Calculated properties

Calculations on the AlCuHg₂Te₄(101) surface in I4̄ with r²SCAN+rVV10 yield a surface energy γ of 0.46 J/m2.

Calculations on mercury titanate in P2₁/c with r2SCAN yield a r2SCAN electronic dielectric constant of 5.35.

Calculations on the FeGa(110) surface in P4/mmm with r2SCAN yield a surface energy γ of 1.45 J/m2.

With r2SCAN, we obtain for neutral V_Pd in In₂PdPt in P3̄m1 (under palladium-rich conditions) a formation enthalpy of 1.51 eV.

Calculations on Ni2Ge in P4/nmm with revTPSS yield a magnetic moment per atom of 0.00 μB per atom.

With r2SCAN, we obtain for BCMoNb in Cmcm a volume per atom of 10.8 A^3/atom.

With r²SCAN+U, we obtain for CeFeO3 in Pnma a formation energy per atom of -2.82 eV/atom.

With r²SCANh, we obtain for In₂MoO₆ in P4₂/mnm a volume per atom of 12.2 A^3/atom.

With r2SCAN, we obtain for Ti3MoN4 in Pm-3m a magnetic moment per atom of 0.00 μB per atom.

With r²SCAN+rVV10, we obtain for Ca₃O₁₃Sr₂V₃ in P1̄ a calculated bandgap of 2.59 eV.

Calculations on Ag₁₆B₁₅NO₃₂ in P1 with r²SCANh yield a calculated min. direct gap of 1.77 eV, a calculated band-gap energy (incl. SOC) of 1.74 eV, a mass density of 4.36 g cm⁻³ and an E_hull (compound itself excluded from the hull) of 97 meV/atom.

With r²SCAN+rVV10, we obtain for the Al₅LiSb₄Te₂(310) surface in C2 (remark: may be polar) a surface energy γ of 0.67 J/m2.

With r2SCAN, we obtain for PdScSn in P6̄2c a formation energy per atom of -0.88 eV/atom.

Calculations on O₆Si₂Sn in C2/c with HSE06 yield a magnetic moment per atom of 0.00 μB per atom.

With r²SCAN, initial state alone, we obtain for ScHf7Pt8Ge8 in F-43m (element: Pt) a mean Pt 4f7/2 core-electron binding energy (CEBE) neglecting final-state effects of 71.34 eV and a site-to-site spread (max − min) of Pt 4f7/2 binding energies in the initial-state approximation of 0.12 eV.

With r2SCAN, we obtain for KNi16Be12HgSe4 in P4/mmm a volume per atom of 12.2 A^3/atom.

Calculations on Ba2AsF in I-42d with HSE06+D3 yield a volume per atom of 29.3 A^3/atom.

With r2SCAN, we obtain for the InO₈P₂Sc(100) surface in I4̄m2 a surface energy γ of 0.70 J/m2.

With r2SCAN, we obtain for the Wadsley–Roth Nb₁₂O₃₃W(101̄) surface a surface energy γ of 0.87 J/m2.

Calculations on Fe₁₁O₁₂ in P1̄ with r²SCAN+U yield a shear elastic modulus of 68 GPa and an elastic modulus of 180 GPa.

With r2SCAN, we obtain for CsScTe₂ThY in P4mm a magnetic moment per atom of 0.00 μB per atom.

Calculations on Al₅BiMg₃Te₉ in P1 with r2SCAN yield a magnetic moment per atom of 0.00 μB per atom.

With r2SCAN, we obtain for the Re₂V(116) surface in I4/mmm a work function Φ of 4.44 eV.

Calculations on the cesium tin iodide(102) surface in P4/mbm with r²SCAN+rVV10 yield a surface energy γ of 0.21 J/m2.